1. orthorhombic Y₂PdAuAl₄ (Amm2, no. 38): HISS density of states within about 0.4 eV of the Fermi energy 0.199 states/eV per atom
2. rhombohedral Pd₃SbO₈ (R-3m, no. 166), neutral He interstitial defect, cell size N_atoms = 24: HSE06 density of states within about 0.4 eV of the Fermi energy 0.257 states/eV per atom
3. monoclinic TiPt₄Ni₃Si₈ (Pm, no. 6), neutral Ti-on-Ni antisite (site 2 of 3), cell size N_atoms = 32: r²SCAN density of states within about 0.4 eV of the Fermi energy 0.396 states/eV per atom
4. orthorhombic CaGa₂Sn (Pnma, no. 62): r2SCAN+D3(BJ) density of states within about 0.4 eV of the Fermi energy 0.238 states/eV per atom
5. hexagonal Ti₅Ge₃N (P6₃/mcm, no. 193), substitutional S on the N site, on 1 of 4 sublattice sites: r²SCAN (remark: doubtful: the average over energy may be far from the value at the Fermi level itself, and can even change the other way) density of states within about 0.4 eV of the Fermi energy 0.552 states/eV per atom
6. tetragonal Ti₄Pd (I4/mmm, no. 139), substitutional W on the Ti site (next to 1 Pd and 13 Ti), on 1 of 20 sublattice sites: mBEEF density of states within about 0.4 eV of the Fermi energy 1.096 states/eV per atom
7. monoclinic Sr₄Cu₃AgZn₂ (Cm, no. 8): r²SCAN density of states within about 0.4 eV of the Fermi energy 0.506 states/eV per atom, arithmetic mean of the Voigt and Reuss shear moduli 16.31 GPa, Hill Young's modulus EH 42.73 GPa, highest Γ-point phonon frequency of the simulation cell 226.3 cm-1, enthalpy of mixing ΔH_mix from the Immm end members Sr₂Cu₂Zn and Sr₂Ag₂Zn 0.264 meV per atom, ν (Hill average) 0.310
8. tetragonal Ir₃NiSi₂ (P-4m2, no. 115): r2SCAN-L density of states within about 0.4 eV of the Fermi energy 0.603 states/eV per atom
9. rhombohedral La₆IrCoPt₂ (R3, no. 146), substitutional Ca on the La site (site 2 of 2), on 1 of 24 sublattice sites: HSE06 density of states within about 0.4 eV of the Fermi energy 0.600 states/eV per atom
10. C54-TiSi₂: HISS density of states within about 0.4 eV of the Fermi energy 0.274 states/eV per atom
11. tetragonal CaNi₄Sn₂ (I4/mcm, no. 140), substitutional Fe on the Ni site, on 1 of 16 sublattice sites: PBEsol density of states within about 0.4 eV of the Fermi energy 0.722 states/eV per atom, near-EF spin polarization -12.09 %, maximum site-projected spin moment 2.389 μB
12. tetragonal Zr₂Ti₂CrN₅ (I4/mmm, no. 139), neutral Cr vacancy defect, cell size N_atoms = 50: r²SCAN density of states within about 0.4 eV of the Fermi energy 0.330 states/eV per atom, near-EF spin polarization -0.92 %, total spin moment per cell 10.81 μB, maximum site-projected spin moment 2.424 μB